r2SCAN meta-GGA gives CdRhTeO6 (P-31c) a site moments (Rh) of 0.49 μB.